Relaxed structures from a DFT study of interstitial Na at the Te core of the 30° Shockley partial in CdTe (F-43m)

They can include metastable forms and reference structures, such as a clean host or a free molecule. Learned potentials proposed many of the starting structures, and made any amorphous part.

The defect in the dipole's cell (Cd288NaTe288), relaxed in r2SCAN:
577
Lattice="24.8616 -22.7179 1.0841 23.4425 22.7179 -1.3517 0 0 18.5481" pbc="T T T"
Te 14.405 10.83 -0.657
Cd 33.179 11.869 -0.676
Te 30.52 10.887 -0.557
Te 19.828 7.074 -0.478
Te 27.89 7.087 -0.455
Cd 30.546 8.061 -0.532
Te 22.483 10.852 -0.487
Cd 17.092 11.767 -0.546
Cd 25.16 11.802 -0.491
Te 17.122 14.625 -0.549
Te 25.169 14.64 -0.468
Cd 19.813 15.56 -0.474
Cd 27.845 15.602 -0.513
Cd 27.964 4.255 -0.357
Cd 22.508 8.01 -0.443
Te 19.877 18.41 -0.394
Te 27.883 18.438 -0.431
Cd 22.569 19.375 -0.379
Te 30.876 -0.511 -0.126
Cd 17.597 0.47 -0.079
Cd 25.523 0.467 -0.134
Cd 33.488 0.514 -0.125
Te 20.361 -4.254 0.129
Cd 31.101 -3.351 0.111
Cd 23.024 -3.311 0.061
Te 36.616 -4.211 0.207
Te 17.765 -8.03 0.342
Cd 36.597 -7.092 0.328
Cd 15.016 -3.358 0.29
Cd 12.414 -7.084 0.6
Te 12.365 -4.277 0.644
Cd 39.326 -3.385 0.605
Te 9.736 -8.032 0.716
Cd 7.127 -3.341 0.836
Te 47.589 -0.497 0.841
Te 39.588 -0.507 0.901
Cd 44.939 0.47 0.907
Te 7.187 -0.495 1.041
Cd 4.555 0.509 1.078
Te 4.88 3.332 1.318
Cd 7.594 4.261 1.336
Cd 39.953 4.378 1.318
Te 7.657 7.106 1.441
Te 39.93 7.181 1.401
Cd 37.228 0.76 1.555
Te 13.128 3.218 1.65
Te 37.252 3.515 1.633
Cd 10.366 7.999 1.585
Cd 34.539 8.13 1.621
Te 34.533 10.942 1.633
Cd 13.069 11.797 1.652
Cd 15.803 4.189 1.829
Te 15.77 7.046 1.753
Te 31.902 7.116 1.783
Cd 18.454 7.987 1.833
Te 18.446 10.839 1.779
Te 26.506 10.864 1.827
Cd 21.129 11.78 1.83
Cd 29.175 11.828 1.768
Te 21.152 14.627 1.845
Te 29.178 14.658 1.799
Cd 31.939 4.294 1.868
Te 23.866 7.079 1.882
Cd 26.535 8.029 1.863
Cd 23.834 15.581 1.854
Te 23.888 18.424 1.934
Cd 26.57 19.398 1.899
Te 21.28 3.301 1.954
Te 29.313 3.291 1.969
Cd 23.948 4.242 1.978
Cd 13.491 0.38 2.064
Te 26.873 -0.493 2.195
Te 34.87 -0.503 2.206
Cd 21.53 0.474 2.189
Cd 29.523 0.465 2.177
Te 18.883 -0.477 2.268
Cd 24.399 -18.444 2.438
Te 24.38 -4.257 2.385
Te 32.492 -4.268 2.444
Cd 19.008 -3.308 2.443
Cd 27.052 -3.328 2.377
Te 21.716 -19.419 2.51
Te 24.472 -15.608 2.526
Cd 27.156 -14.657 2.503
Te 27.177 -11.816 2.525
Cd 29.864 -10.888 2.545
Te 21.783 -8.027 2.543
Te 29.85 -8.041 2.498
Cd 24.456 -7.091 2.486
Cd 35.183 -3.372 2.491
Cd 19.174 -14.614 2.619
Te 35.244 -11.86 2.633
Cd 21.823 -10.855 2.567
Cd 32.537 -7.128 2.555
Te 16.363 -4.275 2.61
Te 19.146 -11.795 2.662
Te 37.943 -8.052 2.661
Cd 16.422 -7.091 2.669
Cd 13.772 -10.851 2.837
Te 13.754 -8.036 2.899
Cd 40.641 -7.154 2.851
Te 40.694 -4.289 2.922
Cd 43.406 -3.366 3.009
Cd 11.118 -3.294 3.018
Cd 8.409 -7.098 3.051
Te 8.441 -4.276 3.139
Te 43.587 -0.516 3.213
Cd 40.974 0.515 3.224
Cd 8.577 0.553 3.294
Te 3.25 -0.476 3.393
Te 11.162 -0.496 3.406
Cd 0.601 0.483 3.443
Te 41.184 3.319 3.621
Te 8.951 3.354 3.661
Cd 38.589 8.116 3.731
Cd 11.713 4.195 3.909
Te 11.704 7.054 3.916
Te 35.903 7.214 3.93
Cd 35.856 4.418 3.965
Te 14.407 10.834 3.983
Cd 33.181 11.859 3.964
Cd 14.402 7.968 4.066
Cd 30.545 8.057 4.105
Te 30.52 10.883 4.081
Cd 17.093 11.768 4.094
Cd 25.156 11.802 4.147
Te 17.12 14.625 4.089
Cd 27.845 15.607 4.124
Te 17.223 3.286 4.172
Te 33.287 3.319 4.194
Te 19.822 7.072 4.162
Te 27.89 7.084 4.182
Cd 22.501 8.009 4.196
Te 22.48 10.85 4.151
Te 25.169 14.641 4.169
Cd 19.811 15.558 4.164
Te 19.87 18.408 4.243
Te 27.889 18.442 4.203
Te 25.31 3.295 4.307
Cd 19.896 4.23 4.258
Cd 27.964 4.253 4.281
Cd 22.561 19.371 4.258
Te 14.903 -0.5 4.499
Te 22.874 -0.482 4.517
Te 30.875 -0.511 4.51
Cd 25.527 0.467 4.505
Cd 33.487 0.513 4.513
Cd 17.526 0.477 4.591
Cd 28.408 -18.444 4.73
Te 28.42 -4.269 4.706
Cd 31.099 -3.351 4.748
Cd 23.022 -3.314 4.698
Te 25.714 -19.403 4.75
Cd 20.426 -18.433 4.835
Te 28.491 -15.603 4.817
Cd 23.152 -14.649 4.85
Cd 25.834 -10.874 4.844
Te 25.806 -8.036 4.807
Cd 28.487 -7.112 4.811
Te 20.361 -4.255 4.765
Te 36.617 -4.212 4.844
Te 20.471 -15.604 4.928
Cd 31.188 -14.677 4.854
Te 23.154 -11.815 4.882
Te 31.214 -11.826 4.866
Te 33.913 -8.047 4.883
Cd 20.432 -7.082 4.862
Cd 15.019 -3.284 4.936
Cd 17.802 -10.856 4.988
Cd 33.91 -10.911 4.952
Te 17.768 -8.037 4.98
Cd 36.596 -7.094 4.965
Te 15.124 -11.789 5.14
Cd 12.418 -7.101 5.24
Cd 39.326 -3.385 5.243
Te 12.393 -4.292 5.326
Te 9.739 -8.043 5.36
Cd 7.127 -3.301 5.462
Te 39.592 -0.507 5.539
Te 47.564 -0.5 5.48
Cd 44.92 0.472 5.545
Te 7.224 -0.464 5.579
Cd 4.59 0.504 5.718
Cd 12.534 0.297 5.892
Te 4.88 3.331 5.962
Cd 7.6 4.253 5.997
Cd 39.952 4.377 5.955
Te 39.929 7.18 6.037
Te 7.661 7.101 6.095
Cd 37.231 0.757 6.192
Te 13.041 3.168 6.207
Te 37.252 3.513 6.27
Cd 10.376 7.976 6.25
Cd 34.538 8.125 6.26
Te 34.533 10.936 6.274
Cd 13.065 11.797 6.289
Te 15.743 6.977 6.387
Te 31.9 7.113 6.421
Te 18.433 10.813 6.416
Cd 29.171 11.823 6.404
Te 29.172 14.652 6.434
Cd 15.749 4.089 6.461
Cd 31.938 4.291 6.506
Te 23.864 7.075 6.517
Cd 18.416 7.954 6.47
Cd 26.533 8.025 6.499
Te 26.502 10.86 6.463
Cd 21.114 11.765 6.467
Te 21.145 14.614 6.481
Cd 23.826 15.574 6.49
Cd 26.562 19.391 6.527
Te 21.278 3.297 6.589
Te 29.312 3.289 6.607
Cd 23.944 4.238 6.615
Te 23.88 18.417 6.569
Te 26.874 -0.495 6.834
Te 34.871 -0.504 6.842
Cd 21.513 0.468 6.819
Cd 29.524 0.463 6.815
Te 18.87 -0.478 6.901
Te 24.379 -4.258 7.023
Cd 27.05 -3.329 7.014
Te 21.713 -19.418 7.146
Cd 24.397 -18.442 7.074
Cd 27.158 -14.659 7.138
Te 29.85 -8.045 7.135
Cd 24.454 -7.092 7.123
Te 32.492 -4.269 7.08
Cd 35.183 -3.373 7.127
Cd 18.991 -3.307 7.072
Te 24.472 -15.607 7.162
Te 27.177 -11.818 7.162
Cd 21.822 -10.855 7.204
Cd 29.865 -10.893 7.182
Te 21.78 -8.027 7.18
Cd 32.537 -7.129 7.19
Te 16.352 -4.27 7.248
Cd 19.174 -14.616 7.256
Te 35.246 -11.875 7.28
Te 19.145 -11.797 7.3
Te 37.942 -8.053 7.299
Cd 16.419 -7.079 7.297
Cd 13.774 -10.864 7.472
Te 13.761 -8.053 7.534
Cd 40.64 -7.155 7.49
Te 40.694 -4.29 7.561
Cd 43.405 -3.366 7.649
Cd 11.081 -3.237 7.644
Cd 8.402 -7.098 7.685
Te 8.424 -4.28 7.763
Te 43.588 -0.516 7.859
Cd 8.644 0.413 7.87
Cd 40.975 0.514 7.866
Te 3.232 -0.482 8.007
Cd 0.587 0.484 8.071
Te 11.222 -0.508 8.181
Te 8.936 3.264 8.303
Te 41.183 3.319 8.258
Cd 38.59 8.114 8.37
Cd 11.691 4.068 8.522
Cd 35.857 4.416 8.602
Te 11.711 6.965 8.561
Te 35.903 7.212 8.568
Te 14.402 10.818 8.615
Cd 33.175 11.858 8.601
Cd 14.387 7.949 8.684
Cd 30.543 8.054 8.742
Te 30.515 10.879 8.718
Cd 17.087 11.76 8.726
Te 17.119 14.619 8.725
Te 17.205 3.231 8.802
Te 33.287 3.318 8.832
Te 19.814 7.055 8.792
Te 27.887 7.082 8.819
Cd 22.491 7.998 8.828
Te 22.474 10.841 8.786
Cd 25.15 11.794 8.782
Te 25.16 14.633 8.804
Cd 19.81 15.555 8.8
Cd 27.835 15.596 8.756
Te 27.87 18.43 8.836
Te 25.308 3.293 8.944
Cd 19.862 4.207 8.882
Cd 27.961 4.251 8.918
Te 19.874 18.407 8.88
Cd 22.566 19.373 8.896
Te 14.852 -0.553 9.027
Te 22.868 -0.483 9.148
Te 30.876 -0.513 9.147
Cd 25.522 0.464 9.139
Cd 33.488 0.512 9.15
Cd 17.441 0.382 9.234
Te 28.42 -4.27 9.342
Cd 23.016 -3.315 9.334
Te 25.709 -19.404 9.388
Cd 28.404 -18.444 9.366
Te 25.806 -8.037 9.444
Cd 28.486 -7.113 9.446
Te 20.355 -4.255 9.396
Cd 31.099 -3.353 9.385
Cd 20.425 -18.434 9.473
Te 28.489 -15.603 9.456
Cd 31.187 -14.678 9.497
Cd 23.151 -14.649 9.486
Te 23.153 -11.815 9.519
Te 31.213 -11.828 9.507
Cd 25.833 -10.875 9.479
Te 33.911 -8.046 9.52
Cd 20.428 -7.081 9.499
Te 36.616 -4.213 9.481
Te 20.47 -15.605 9.566
Cd 17.8 -10.853 9.624
Cd 33.908 -10.908 9.587
Te 17.763 -8.034 9.613
Cd 36.595 -7.095 9.602
Cd 15.038 -3.259 9.61
Te 15.123 -11.791 9.782
Cd 12.415 -7.118 9.868
Te 12.405 -4.321 9.92
Cd 39.325 -3.386 9.88
Te 9.73 -8.045 9.996
Cd 7.109 -3.327 10.089
Te 7.143 -0.486 10.137
Te 47.584 -0.499 10.129
Te 39.59 -0.508 10.178
Cd 44.936 0.469 10.188
Cd 4.525 0.507 10.342
Te 4.87 3.327 10.606
Cd 7.587 4.237 10.584
Cd 39.952 4.377 10.593
Te 7.664 7.081 10.734
Te 39.929 7.18 10.677
Cd 37.23 0.757 10.829
Te 13.123 3.2 10.883
Te 37.252 3.513 10.908
Cd 10.379 7.966 10.853
Cd 34.537 8.125 10.896
Te 34.531 10.936 10.91
Cd 13.066 11.79 10.92
Te 15.767 7.031 11.019
Cd 29.168 11.82 11.041
Cd 15.802 4.168 11.075
Cd 31.939 4.291 11.143
Te 31.9 7.113 11.058
Cd 18.448 7.978 11.102
Cd 26.529 8.024 11.135
Te 18.444 10.832 11.051
Te 26.499 10.859 11.1
Cd 21.126 11.775 11.103
Te 21.152 14.623 11.119
Te 29.164 14.65 11.07
Cd 23.834 15.579 11.128
Cd 13.371 0.322 11.197
Te 21.271 3.299 11.217
Te 29.312 3.289 11.243
Cd 23.938 4.238 11.249
Te 23.86 7.075 11.153
Te 23.888 18.422 11.208
Cd 26.571 19.393 11.169
Te 18.886 -0.493 11.526
Te 26.875 -0.495 11.467
Te 34.87 -0.504 11.48
Cd 21.524 0.474 11.455
Cd 29.524 0.464 11.451
Cd 27.05 -3.329 11.65
Cd 24.394 -18.443 11.712
Te 24.379 -4.259 11.657
Te 32.491 -4.27 11.718
Cd 19.012 -3.317 11.72
Te 21.712 -19.42 11.784
Te 24.469 -15.608 11.8
Cd 27.154 -14.656 11.774
Te 27.174 -11.816 11.799
Cd 21.821 -10.856 11.84
Cd 29.861 -10.889 11.818
Te 21.78 -8.028 11.815
Te 29.849 -8.042 11.772
Cd 24.454 -7.092 11.759
Cd 32.536 -7.129 11.829
Cd 35.182 -3.372 11.765
Cd 19.173 -14.615 11.892
Te 35.246 -11.885 11.91
Te 19.144 -11.797 11.936
Te 37.942 -8.058 11.934
Cd 16.417 -7.106 11.941
Te 16.372 -4.293 11.89
Cd 13.772 -10.865 12.113
Cd 40.639 -7.157 12.124
Te 13.753 -8.054 12.177
Te 40.695 -4.292 12.197
Cd 11.077 -3.342 12.223
Cd 8.391 -7.102 12.32
Cd 43.406 -3.368 12.285
Cd 8.578 0.441 12.337
Te 8.398 -4.281 12.402
Te 43.589 -0.517 12.494
Cd 40.976 0.514 12.502
Te 11.145 -0.578 12.636
Te 3.267 -0.481 12.678
Cd 0.616 0.479 12.724
Te 8.979 3.297 12.94
Te 41.184 3.318 12.896
Cd 38.589 8.115 13.009
Cd 11.763 4.187 13.132
Cd 35.857 4.417 13.24
Te 11.718 7.033 13.206
Te 35.903 7.213 13.206
Cd 33.177 11.864 13.237
Cd 14.413 7.973 13.323
Te 14.409 10.837 13.254
Te 17.221 3.26 13.432
Te 19.823 7.065 13.432
Cd 30.545 8.057 13.379
Te 22.482 10.85 13.425
Te 30.518 10.883 13.354
Cd 17.096 11.77 13.364
Cd 25.158 11.806 13.42
Te 17.122 14.627 13.363
Te 25.175 14.646 13.443
Cd 19.814 15.559 13.438
Cd 27.851 15.618 13.397
Te 33.287 3.319 13.469
Cd 19.89 4.219 13.523
Te 27.889 7.085 13.455
Cd 22.501 8.007 13.468
Te 19.876 18.409 13.518
Te 27.901 18.456 13.476
Cd 22.568 19.372 13.534
Te 25.308 3.295 13.577
Cd 27.962 4.254 13.553
Te 14.865 -0.514 13.753
Te 22.878 -0.484 13.781
Te 30.875 -0.51 13.785
Cd 17.496 0.426 13.823
Cd 25.531 0.467 13.776
Cd 33.487 0.513 13.787
Te 25.71 -19.404 14.025
Cd 28.398 -18.436 14.007
Te 20.366 -4.261 14.043
Te 28.419 -4.267 13.979
Cd 23.026 -3.315 13.973
Cd 31.098 -3.35 14.021
Cd 20.425 -18.433 14.111
Te 28.486 -15.598 14.093
Cd 31.184 -14.676 14.127
Cd 23.149 -14.648 14.124
Te 31.213 -11.827 14.139
Cd 25.83 -10.873 14.116
Te 25.805 -8.034 14.081
Cd 20.435 -7.087 14.138
Cd 28.485 -7.109 14.083
Te 36.616 -4.214 14.117
Te 20.469 -15.604 14.203
Te 23.151 -11.814 14.156
Cd 33.911 -10.917 14.22
Te 33.913 -8.052 14.155
Cd 36.596 -7.096 14.237
Cd 15.013 -3.298 14.189
Cd 17.803 -10.861 14.264
Te 17.77 -8.042 14.256
Te 15.123 -11.791 14.422
Cd 12.416 -7.106 14.511
Cd 39.326 -3.387 14.516
Te 9.732 -8.037 14.63
Te 12.382 -4.3 14.56
Cd 7.133 -3.261 14.736
Te 39.591 -0.508 14.813
Te 47.581 -0.5 14.763
Te 7.308 -0.416 14.834
Cd 44.933 0.47 14.822
Cd 4.644 0.501 14.981
Na 10.533 1.306 14.977
Te 4.884 3.334 15.232
Cd 39.953 4.377 15.23
Cd 7.594 4.257 15.252
Te 39.93 7.18 15.314
Te 7.665 7.098 15.364
Cd 37.23 0.758 15.464
Te 13.126 3.199 15.547
Te 37.253 3.514 15.545
Cd 10.376 7.978 15.526
Cd 34.538 8.129 15.533
Te 34.533 10.941 15.546
Cd 13.067 11.799 15.562
Cd 15.851 4.174 15.726
Te 15.762 7.03 15.664
Te 31.901 7.116 15.695
Cd 18.448 7.98 15.742
Te 18.444 10.833 15.689
Te 26.507 10.866 15.737
Cd 21.127 11.777 15.741
Cd 29.175 11.831 15.677
Te 29.177 14.662 15.708
Cd 31.938 4.294 15.78
Te 23.868 7.08 15.79
Cd 26.537 8.031 15.772
Te 21.154 14.625 15.756
Cd 23.836 15.582 15.764
Te 23.895 18.425 15.845
Cd 26.578 19.397 15.804
Te 21.282 3.302 15.859
Te 29.312 3.291 15.88
Cd 23.95 4.243 15.886
Te 18.89 -0.485 16.137
Te 26.874 -0.493 16.108
Te 34.871 -0.503 16.116
Cd 13.547 0.311 16.08
Cd 21.535 0.475 16.083
Cd 29.524 0.466 16.09
Cd 24.395 -18.444 16.35
Te 24.382 -4.257 16.299
Cd 27.054 -3.327 16.289
Te 21.713 -19.419 16.421
Te 24.468 -15.608 16.436
Cd 27.15 -14.653 16.411
Te 27.174 -11.813 16.435
Te 29.849 -8.039 16.406
Cd 24.456 -7.092 16.398
Te 32.492 -4.267 16.353
Cd 35.183 -3.372 16.401
Cd 19.008 -3.314 16.355
Cd 19.174 -14.616 16.532
Cd 21.823 -10.856 16.48
Cd 29.861 -10.886 16.451
Te 21.783 -8.028 16.456
Cd 32.537 -7.126 16.459
Te 16.359 -4.276 16.5
Te 35.248 -11.876 16.552
Te 19.146 -11.797 16.577
Te 37.943 -8.051 16.572
Cd 16.418 -7.095 16.571
Cd 13.773 -10.856 16.75
Te 13.754 -8.042 16.816
Cd 40.641 -7.154 16.763
Te 40.695 -4.289 16.834
Cd 43.407 -3.366 16.922
Cd 11.086 -3.229 16.855
Cd 8.405 -7.081 16.955
Te 8.426 -4.256 17.035
Te 43.589 -0.516 17.13
Cd 40.975 0.514 17.138
Te 3.282 -0.475 17.279
Cd 8.527 0.395 17.311
Cd 0.626 0.481 17.345
Te 11.188 -0.506 17.458
Te 41.185 3.318 17.533
Te 8.956 3.271 17.566
Cd 38.59 8.119 17.645
Cd 11.727 4.109 17.848
Te 11.712 6.988 17.845
Te 35.904 7.215 17.841
Cd 35.857 4.419 17.876
Cd 14.393 7.965 17.972
Te 17.231 3.282 18.092
Te 33.287 3.32 18.105
Te 25.31 3.296 18.217
Cd 19.905 4.232 18.164
Te 14.982 -0.545 18.432
Te 22.867 -0.479 18.423
Cd 28.405 -18.438 18.637
Te 28.421 -4.267 18.617
Te 25.715 -19.404 18.66
Cd 20.426 -18.434 18.748
Te 28.485 -15.598 18.725
Te 25.808 -8.035 18.719
Cd 28.488 -7.111 18.721
Te 20.471 -15.606 18.841
Cd 31.177 -14.664 18.757
Cd 23.151 -14.649 18.762
Te 23.154 -11.815 18.794
Te 31.211 -11.817 18.774
Cd 25.834 -10.873 18.756
Te 33.911 -8.038 18.79
Cd 20.432 -7.083 18.775
Cd 17.801 -10.851 18.9
Cd 33.906 -10.899 18.854
Te 15.124 -11.786 19.057
